Simulation summary

[DFT-r2SCAN] ordered In0.6Ga0.4As0.2Sb0.8 (space group No. 160): lattice constant a = 4.456 Å, lattice constant c = 54.63 Å, density = 5.546 g/cm³, mean distance to the nearest neighbour = 2.668 Å
[DFT-r2SCAN] BeZnGe2N4 (space group No. 82), under 4.5 GPa: lattice constant a = 4.318 Å, lattice constant c = 8.593 Å, density = 5.714 g/cm³, mean distance to the nearest neighbour = 1.826 Å, shortest distance from Be to its first shell of neighbours = 1.783 Å, longest distance from Be to its first shell of neighbours = 1.783 Å